Computed values

A two-dimensional crystal of WMo₂S₆ was studied in hybrid DFT (HSE06), where its calculated max. energy gap near EF equals 2.132 eV and its calculated HOMO-LUMO energy gap ΔEHL equals 2.132 eV.